First-principles data

HSE06 gives the magnesium-lanthanum pair (Mg$_{Zr}$–La$_{Zr}$) in monoclinic zirconium dioxide (No. 14) a binding energy (positive if they attract) (Fermi level at mid-gap) of -0.12 eV and a binding energy (positive if they attract) (Fermi level at the conduction band's bottom) of -0.12 eV.

r2SCAN predicts that Sc$_{2}$Cr$_{4}$Si$_{5}$(101) surface (No. 72) (Si termination above Sc) has a tensile surface stress averaged over directions of 0.4 N/m.

r2SCAN with HSE06 band edges gives the oxygen vacancy in Ca$_{2}$BiGaO$_{6}$ (No. 14) (site 4e at 0.26 0.7 0.05, in equilibrium with the phases into which the crystal would decompose) (remark: further charges may be stable) a formation energy with Fermi level at valence band top (charge +2) of -1.84 eV, a formation energy with Fermi level at valence band top (charge +1) of 0.01 eV and a formation energy with Fermi level at valence band top (charge 0) of 2.00 eV.

r2SCAN+rVV10 gives ordered Ca$_{3}$As$_{1.5}$P$_{0.5}$(10-1) surface (No. 14) (2 Ca termination above Ca) a filled surface states above valence top of 0.22 eV and a tensile surface stress averaged over directions of 0.3 N/m.